{"compound": "B/P co-doped amorphous silica (3 B and 2 P per 14 Si, Si28B6P4O75 supercell)", "system": "reaction B-O + H2O → B-OH + H-O of one molecule with one B-O bond, at one 1.36 Å bond picked for a low transition state, with the attacked B bonded to 3 O, and the leaving O to 1 B and 1 Si at an angle of 160° to the bond, with the molecule beside it, before it reacts", "method": "r²SCAN+rVV10", "remark": "the glass is a bond-switching model", "distance from the attacked B to the leaving O [Å]": 1.43, "distance from the attacked B to the molecule's O [Å]": 1.59, "distance from the molecule's O to the transferred H [Å]": 0.97, "distance from the leaving O to the transferred H [Å]": 2.20}